Boltzmann equation in r²SCAN gives BaRh2Si9 (C2/c) a r2SCAN coherence fraction κC/(κP + κC) at 300 K of 3.42 %, a ratio of κL in the most conductive direction to that in the least conductive at 300 K (Boltzmann transport, r²SCAN) of 1.93, a κ_lat along the lowest-conductivity axis (T = 300 K, BTE, r²SCAN) of 3.73 W/m-K, an average frequency-normalised phonon broadening at 300 K at the r2SCAN level of 0.8 % and a r2SCAN BTE lattice thermal conductivity at 300 K, averaged over x, y and z of 5.76 W/m-K.